Simulation summary

1. boron–iridium neutral-atom pair in isolation, interaction energy as a fraction of the bare internuclear repulsion, lowest state identified: scalar-relativistic r2SCAN (remark: not checked against measurements) screening function (0.2 Å apart) 0.221, screening function (0.25 Å apart) 0.169, screening function (0.3 Å apart) 0.133, screening function (0.35 Å apart) 0.105, screening function (0.4 Å apart) 0.0832, screening function (0.45 Å apart) 0.0666
2. GeSi$_{3}$ in P$\bar{4}$m2, no. 115, substitutional Se on the Ge site, ordered alloy, elemental reference states for all atomic chemical potentials: HSE (remark: not checked against measurements) formation energy with Fermi level in mid gap 1.30 eV, most stable charge with Fermi level in mid gap 1 e, formation energy with Fermi level at valence band top (charge +2) 0.42 eV, formation energy with Fermi level at valence band top (charge +1) 0.84 eV, formation energy with Fermi level at valence band top (charge 0) 1.46 eV